Simulation summary

| compound | space group | case | method | cohesion energy [eV/atom] | measured |
|---|---|---|---|---|---|
| wurtzite CuH | - | - | r2SCAN | 3.00 | - |
| B20 MnSi | P213, cubic | - | r²SCAN+rVV10 | 4.51 | - |
| monoclinic KInSe2 | C2/c, monoclinic | - | r²SCAN+rVV10 | 3.34 | - |
| tetragonal WOCl4 | I4, tetragonal | on the r2SCAN+rVV10 structure | RPA | 3.82 | - |
| antifluorite Rb2O | - | on the r2SCAN+rVV10 structure | diffusion Monte Carlo | 2.54 | cohesive energy = 743 kJ/mol (atomization energy of the solid, per formula unit) |
| B20 CoSi | P213, cubic | - | r²SCAN+rVV10 | 5.41 | - |
| alpha-KYbW2O8 | - | - | r2SCAN | 6.14 | - |
| siderite (FeCO3) | R-3c | - | r2SCAN | 5.60 | - |
| cubic CaZrO3 | Pm-3m, cubic | on the r2SCAN structure | AFQMC | 6.68 | - |
| orthorhombic CeTe3 | Cmcm, orthorhombic | - | r2SCAN | 3.87 | - |
| Yb2CdS4 | Fd-3m | - | r2SCAN | 4.10 | - |
| full-Heusler Pd2MnSn | - | on the r2SCAN structure | RPA | 3.83 | - |